DFT results

free-standing ZrO2 slab (parent phase: monoclinic P21/c, orientation: (111), cation layers: 5), each face with 1 extra O in peroxide form per 49 Å² surface cell
functional: LDA on r2SCAN+rVV10 geometries
remark: not checked against measurements
surface energy (mean of both faces, relative to the crystal and free O2 at 0 K): 1.5 J/m2
energy relative to the bulk monoclinic (P21/c) phase and free O2 at 0 K: 450.8 meV per cation
energy change from the bare film (per O added as a peroxide, taking up O2, negative if favorable): -0.177 eV
magnitude of the difference between its faces' vacuum levels: 0.00 eV